compound, symmetry, system, theory, result, measured
LiCuS, Fddd, -, HSE, formation energy -0.89 eV/atom, -
LiMnCl3, R-3, -, r2SCAN+U, formation energy -1.80 eV/atom, -
R8 Si, R-3, -, HSE, computed least direct gap 1.21 eV, Si (Fd-3m): smallest direct gap = 3.4 eV (300 K)
Ti2NbFe3C, I41/amd, -, r²SCAN, formation energy -0.37 eV/atom, -
K6Hg5O8, C2/m, -, r²SCAN, formation energy -1.00 eV/atom, -
LaPtBi, P63mc, -, r²SCAN, net magnetic moment 0.00 μB/atom, -
NaMn4O8, C2/m, element: Na, r²SCAN, "mean binding energy of the Na 3.08 eV per atom; mean voltage for removing all the Na 3.08 V; swelling with the Na, against the emptied crystal 23.0 %; energy above rivals with all the Na removed 71 meV per atom; mean voltage of taking out all its Na 3.08 V", -
Ta8HgSe, P4/nmm, -, "r2SCAN+rVV10, from the Fermi surface", mean plasma frequency 3.98 eV, -
Cu2MgO4, C2/m, -, r2SCAN+rVV10, net magnetic moment 0.00 μB/atom, -
NiFeOF3, P2_1, -, r2SCAN+U, computed least direct gap 2.81 eV, -
Ca3SeS2, I4/mmm, -, HSEsol, formation energy -2.32 eV/atom, -
TlAgO2, P6_3/mmc, -, r²SCAN, volume 16.3 Å³/atom, -